[r²SCAN] AlCuLaSi2 (I-4m2): enthalpy of formation = -0.51 eV per atom
[GGA-PBEsol] MgCd3Hg2Se6 (P3m1): enthalpy of formation = -0.55 eV per atom
[GGA-PBEsol] InFrTe2 (P6_3/mmc): enthalpy of formation = -0.54 eV per atom
[GGA-PBEsol] Al4FeMn3 (P4/mmm): enthalpy of formation = -0.26 eV per atom
[r2SCAN+rVV10] GaBiTe3 (Cmc2_1): enthalpy of formation = -0.29 eV per atom
[BLYP] NiPt2YB (P4/mmm): enthalpy of formation = -0.70 eV per atom
[vdW-DF2] monoclinic WO3 (P21/c) (remark: doubtful: it includes the strain energy of another functional's geometry): enthalpy of formation = -2.47 eV per atom [measured: formation enthalpy -2.184 eV/atom (monoclinic, 298 K)]
[BLYP] Ba2Sr2Cd4Si3Ge (I4mm) (remark: doubtful: it includes the strain energy of another functional's geometry): enthalpy of formation = -0.31 eV per atom